First-principles data

Q: What does r2SCAN+U give for Ta$_{16}$Cu$_{9}$O$_{48}$ in Fmmm, No. 69?
A: The total spin moment (SOC included) is 6.98 μB per formula unit.

Task: estimate the r²SCAN result for Co2CuSnGe in Pmma.
Answer: total spin moment (SOC included) 1.09 μB per formula unit

Task: estimate the r²SCAN result for LaY2Ir in Pnma.
Answer: total spin moment (SOC included) 0.36 μB per formula unit

Task: estimate the r²SCAN result for BiNi$_{2}$La$_{5}$ in I4/mcm, No. 140.
Answer: total spin moment (SOC included) 0.67 μB per formula unit

Q: What does r²SCAN give for Sn$_{2}$RuLa$_{2}$ in C2/m, No. 12?
A: The total spin moment (SOC included) is 0.42 μB per formula unit.

Task: estimate the r²SCAN result for GaNi$_{12}$Hf$_{3}$ in P4/mmm, No. 123.
Answer: total spin moment (SOC included) 0.40 μB per formula unit

Task: estimate the r²SCAN result for Sc7Sn3N2 in Cmmm.
Answer: total spin moment (SOC included) 0.81 μB per formula unit

Q: What does r²SCAN give for Sc5AuSb2 in Pbam?
A: The total spin moment (SOC included) is 1.53 μB per formula unit.

Q: What does r2SCAN+rVV10 give for Ba4PdSI2 in P2/m?
A: The total spin moment (SOC included) is 1.45 μB per formula unit.

Q: What does r²SCAN give for ThRb$_{2}$F$_{7}$ in C2/c, No. 15?
A: The total spin moment (SOC included) is 1.00 μB per formula unit.

Task: estimate the r²SCAN result for PtFe$_{3}$As$_{4}$ in Pm, No. 6.
Answer: total spin moment (SOC included) 2.16 μB per formula unit

Q: What does r2SCAN+rVV10 give for Sr6BiSe4 in Cmcm?
A: The total spin moment (SOC included) is 0.98 μB per formula unit.

Q: What does r²SCAN give for TlCdLa in P6$_{3}$/mmc, No. 194?
A: The total spin moment (SOC included) is 0.20 μB per formula unit.

Q: What does r2SCAN+rVV10 give for AuPd$_{2}$Ba$_{6}$ in C2/m, No. 12?
A: The total spin moment (SOC included) is 0.47 μB per formula unit.

Q: What does r²SCAN give for FeVHf in Amm2, No. 38?
A: The total spin moment (SOC included) is 0.78 μB per formula unit.

Q: What does r²SCAN give for AcZn$_{3}$K$_{2}$F$_{12}$ in R-3m, No. 166?
A: The total spin moment (SOC included) is 1.00 μB per formula unit.

Q: What does r²SCAN give for Sn$_{6}$Fe$_{4}$Sr in Fmm2, No. 42?
A: The total spin moment (SOC included) is 9.97 μB per formula unit.

Q: What does r²SCAN give for PdIr$_{2}$Ti$_{3}$ in P4/mmm, No. 123?
A: The total spin moment (SOC included) is 1.33 μB per formula unit.

Q: What does r²SCAN give for La6Ru2Ir in C2/m?
A: The total spin moment (SOC included) is 0.37 μB per formula unit.

Q: What does r2SCAN+U give for Tl2CdNp3O12 in C2/m?
A: The total spin moment (SOC included) is 0.95 μB per formula unit.

Task: estimate the r²SCAN result for Sc2TaCo5B2 in P4/mbm.
Answer: total spin moment (SOC included) 1.08 μB per formula unit

Task: estimate the r2SCAN+U result for Pu$_{3}$InBa$_{4}$O$_{12}$ in P-1, No. 2.
Answer: total spin moment (SOC included) 2.83 μB per formula unit

Q: What does r2SCAN+rVV10 give for BiBa$_{4}$P$_{2}$ in I-42d, No. 122?
A: The total spin moment (SOC included) is 0.00 μB per formula unit.

Q: What does r²SCAN give for Mn$_{5}$Sb$_{2}$ in Ibam, No. 72?
A: The total spin moment (SOC included) is 1.22 μB per formula unit.